Simulation summary

* CaGa2Al2 (I4/mmm): DFT-PBE mass density 3.84 g/cm3, energy relative to competing phases -27 meV per atom, cohesive energy E_c 3.14 eV/atom, N(E_F) 0.35 per eV per atom
* RbTl4Cl5 (P21): r²SCAN+rVV10 mass density 5.74 g/cm3, energy relative to competing phases 40 meV per atom, cohesive energy E_c 3.07 eV/atom